Q: What does DFT (PBEsol) give for the (100) surface of Nb2W6Mo3 [C2/m] (14.2 Å film)?
A: The WF is 4.26 eV.

Q: What does v2-sregTM give for a (110) slab of Au1 Mg1 Sr2 (approximately 8 Å thick, indexed in the unit cell of the ordered structure)?
A: The WF is 2.68 eV.

Q: What does HSE06 hybrid DFT give for a (100) slab of Bi1 Te3 Y4 [I4/mmm] (12.2 Å thick)?
A: The WF is 3.16 eV.

Task: estimate the DFT (PBEsol) result for a (110) slab of In5 Ni1 Rh4 [P4/mmm] (6.6 Å thick).
Answer: WF 4.61 eV

Task: estimate the DFT (PBEsol) result for a (110) slab of Al2 Cu1 Ir1 Ru2 [P4/mmm] (8.4 Å thick).
Answer: WF 4.84 eV

Task: estimate the DFT-LDA result for a (110) slab of N2 Sc1 Zr1 [P4/mmm] (6.8 Å thick).
Answer: WF 2.70 eV

Task: estimate the HSE06 hybrid DFT result for a (100) slab of La1 Si1 Zn3 [I4mm] (4.2 Å thick).
Answer: WF 3.55 eV

Q: What does DFT-LDA give for a (110) slab of Ge1 Rh2 Zn1 [P4/mmm] (6.4 Å thick)?
A: The WF is 4.99 eV.